DFT results

| Crystal | Case | Method | Remark | Result |
|---|---|---|---|---|
| amorphous Se₅₃S₂₆Ge₁₃Te₈ | - | r2SCAN+rVV10 | a learned potential made the glass; its conductivities tend to be high | Cahill-Pohl minimum thermal conductivity at 300 K 0.24 W/m·K; high-temperature minimum thermal conductivity (Cahill model) 0.24 W/m·K; longitudinal sound velocity v_l 2.04 km/s; transverse sound speed c_T 1.08 km/s |
| amorphous SiO₂-P₂O₅ (molar ratio 89.5:10.5) | - | r2SCAN+rVV10 | a learned potential made the glass; this method failed its lab check; its conductivities tend to be low | κ_AF at 300 K 0.849 W/m·K; thermal diffusivity D at T = 300 K 0.505 mm²/s |
| amorphous La2Hf2O7 | S on O's site, mean over sites | HSE06 | this method failed its lab check; a learned potential made the glass | ε(2+/0) − E_v 2.06 eV; E_c − ε(2+/0) 3.27 eV |
| amorphous Hf59La41 oxynitride with 29% N | - | r2SCAN+rVV10 | a learned potential made the glass | density d 8.07 g/cm³ |
| amorphous Nb₂O₅-SiO₂-TeO₂ (molar ratio 21.2:8.5:70.3) | - | r2SCAN+rVV10 | a learned potential made the glass; this method failed its lab check; its conductivities tend to be low | AF thermal conductivity at 600 K 0.673 W/m·K |
| amorphous ZrO₂-Ta₂O₅-Lu₂O₃ (molar ratio 69.3:26.1:4.6) | - | r2SCAN+rVV10 | a learned potential made the glass | Cahill-Pohl minimum thermal conductivity at 300 K 0.88 W/m·K; high-temperature minimum thermal conductivity (Cahill model) 0.97 W/m·K; longitudinal sound velocity v_l 4.66 km/s; transverse sound speed c_T 2.50 km/s |
| amorphous As17Ge15Sb5Te63 | - | r2SCAN+rVV10 | a learned potential made the glass | isochoric specific heat capacity from harmonic phonons at 100 K 0.179 J/(g K); isochoric specific heat capacity from harmonic phonons at 150 K 0.202 J/(g K); isochoric specific heat capacity from harmonic phonons at 200 K 0.212 J/(g K); isochoric specific heat capacity from harmonic phonons at 250 K 0.217 J/(g K); isochoric specific heat capacity from harmonic phonons at 300 K 0.220 J/(g K); isochoric specific heat capacity from harmonic phonons at 400 K 0.223 J/(g K) |
| amorphous Ga₂O₃-SiO₂ (molar ratio 55:45) | - | r²SCAN | a learned potential made the glass | static dielectric constant 8.358 |
| amorphous B₅₇H₁₂N₃₁ (ρ = 2.640 g/cm³) | - | r2SCAN+rVV10 | a learned potential made the glass | optical relative permittivity ε_opt 7.92; static dielectric constant 12.1 |
| amorphous Se₅₉As₃₆Ge₅ | - | r2SCAN+rVV10 | a learned potential made the glass | isochoric specific heat capacity from harmonic phonons at 500 K 0.317 J/(g K); isochoric specific heat capacity from harmonic phonons at 600 K 0.319 J/(g K) |
| amorphous Se₈₄Ga₁₆ | - | r2SCAN+rVV10 | a learned potential made the glass | isochoric specific heat capacity from harmonic phonons at 100 K 0.228 J/(g K); isochoric specific heat capacity from harmonic phonons at 150 K 0.269 J/(g K); isochoric specific heat capacity from harmonic phonons at 200 K 0.289 J/(g K); isochoric specific heat capacity from harmonic phonons at 250 K 0.300 J/(g K); isochoric specific heat capacity from harmonic phonons at 300 K 0.306 J/(g K); isochoric specific heat capacity from harmonic phonons at 400 K 0.313 J/(g K) |
| amorphous HfO₂-Nb₂O₅-Bi₂O₃ (molar ratio 81.7:14.8:3.6) | - | r2SCAN+rVV10 | a learned potential made the glass | Cahill-Pohl minimum thermal conductivity at 300 K 0.85 W/m·K; high-temperature minimum thermal conductivity (Cahill model) 0.93 W/m·K; longitudinal sound velocity v_l 4.52 km/s; transverse sound speed c_T 2.39 km/s |